r2SCAN+rVV10 gives a short-circuited CoSi<sub>2</sub>(001)/Hf<sub>0.5</sub>Zr<sub>0.5</sub>O<sub>2</sub>(001)/CoSi<sub>2</sub>(001) capacitor with a ferroelectric Pca2_1 film and Si-terminated electrodes (8 cation planes thick, ordered alloy, fluorite-type CoSi2 strained to fit the film, abrupt single-domain model, polarization counted from cubic fluorite, with 1 O added for each outermost cation at its top interface, polarized toward the top interface, at the interface that the polarization points toward) (remark: not checked against measurements; the electrode is strained by up to 5.1%; an electrode reconstructed) an areal density of contacts from the film's Zr to the electrode's Si of 15.1 per nm², a shortest length of contacts from the film's Zr to the electrode's Si of 3.30 Å and a mean length of contacts from the film's Zr to the electrode's Si of 3.31 Å.